* Ir(cod)Cp adsorbed on Ir(111), cod: 1,5-cyclooctadiene: detailed balance with unit sticking on r²SCAN+rVV10//rev-vdW-DF2 (remark: the same calculation in rev-vdW-DF2 missed its lab check on binding energies) log10(k_d/s⁻¹) for desorption at 200 °C 1.3, log10(k_d/s⁻¹) for desorption at 300 °C 4.2, log10(k_d/s⁻¹) for desorption at 400 °C 6.2
* short-circuited Rh(001)/Hf0.5Zr0.5O2(001)/Rh(001) capacitor with the film in the ferroelectric Pca2_1 phase, 8 cation layers, ordered cation arrangement, fcc rhodium pseudomorphic to the film, single ferroelectric domain, abrupt junctions, P relative to centrosymmetric cubic fluorite: TASK on r²SCAN+rVV10 geometries (remark: the same calculation in r2SCAN+rVV10 missed its lab check; the electrode is strained by up to 6.2%; an electrode reconstructed; includes any change in the interface's bonding) Δφ_Bn on switching P from pointing toward the electrode to pointing away from it -0.45 eV